Computed values

| Crystal | Symmetry | Theory | E_form [eV per atom] |
|---|---|---|---|
| tetragonal Th3Ni2B2C3 | No. 139 | r2SCAN meta-GGA | -0.5 |
| CaNiRhP2 | I-4m2 | r2SCAN meta-GGA | -1.0 |
| triclinic RbAg2TcCl8 | No. 2 | r2SCAN+rVV10 | -1.1 |
| trigonal CsPrGeI6 | No. 149 | r2SCAN+rVV10 | -1.2 |